HCHO on an amorphous HfO2 film surface with [OH] = 6.7 nm⁻², associative (non-dissociative) adsorption at 0.84 nm⁻² / r²SCAN+rVV10 (remark: one small patch, and a learned potential made the glass; at best metastable, as a reacted form is lower in r2SCAN+rVV10; a bond of the surface opens) / shortest bond from adsorbate O to surface Hf 2.09 Å / shortest bond from adsorbate C to surface O 1.47 Å / shortest hydrogen bond (O-H···O, from the surface's H to the acceptor) 1.84 Å / largest change in C-O bond length on adsorption 0.159 Å / largest change in C-H bond length on adsorption -0.010 Å